First-principles data

AlB3N4 [P-4m2], +3% uniaxial strain along [110], other dimensions held by evGW0@r2SCAN -> theoretical band gap 4.88 eV
Sc-Zn-In compound ScZnIn [F-43m] by HSE12s -> elastic stiffness coefficient c44 51.83 GPa, Poisson's ratio (Voigt–Reuss–Hill average) 0.226, isotropic aggregate VP 4.782 km s⁻¹, transverse wave speed cT in a polycrystalline solid 2.845 km s⁻¹, elastic-constant Debye temperature TD 336.0 K